| crystal | case | theory | result |
|---|---|---|---|
| gas-phase protolysis Ni(CH2CHCH2)Cp + CH3CH2OH → Ni(CH2CHCH2)(CH3CH2O) + CpH | - | ωB97X-D3(BJ) | activation entropy at 298 K and 1 bar (from separated reactants, singlet path) -166.9 J/(mol K); zero-point contribution to the activation enthalpy (from separated reactants, singlet path) -8.7 kJ/mol |
| gas-phase reaction Co(acac)2 + Cl → Co(CH3C(O)CHC(CH2)O)(acac) + HCl | acac: acetylacetonate | ωB97X-D3(BJ) | activation entropy at 298 K and 1 bar (from separated reactants, quintet path) -109.3 J/(mol K); zero-point contribution to the activation enthalpy (from separated reactants, quintet path) -18.0 kJ/mol |
| gas-phase oxidative addition of CH3OH to RuCl2(CO)2 to form RuH(CH3O)Cl2(CO)2 | - | ωB97X-D3(BJ) | activation entropy at 298 K and 1 bar (from separated reactants, singlet path) -169.7 J/(mol K); zero-point contribution to the activation enthalpy (from separated reactants, singlet path) -6.5 kJ/mol |
| gas-phase reaction of the rhodium amidinate complex Rh(Me-amd)(CO)2 with atomic oxygen to form Rh(CH3NC(CH2)NCH3)(CO)2 and OH | Me-amd: N,N'-dimethylacetamidinate | ωB97X-D3(BJ) | activation entropy at 298 K and 1 bar (from separated reactants, triplet path) -162.4 J/(mol K); zero-point contribution to the activation enthalpy (from separated reactants, triplet path) -9.1 kJ/mol |